Calculations on a surface Cu atom (bonded to O, and to F of the adsorbate; 1.1 Å below the adsorbate-free surface's top heavy atom; one of 4 alike) beside reacted NF3 (split into NO (with O from the slab, with no bond to the surface) and 3 × F (on Cu)) on bare Cu2O(111) (coverage 0.81 per nm²) with r²SCAN ΔSCF on r²SCAN+rVV10 geometries (remark: its lab check passed, but had no case like this; another termination may be more stable; the surface is metastable, as it has a lower form; includes a rearrangement of the slab; other products may be lower; less sure, as electrons probably drifted into a level that the hole pulls down; less sure for a transition metal in a compound) yield a XPS chemical shift of Cu 2p3/2 from the substrate component of -0.67 eV and a final-state component of the Cu 2p3/2 CLS (referenced to the substrate line) of -0.48 eV.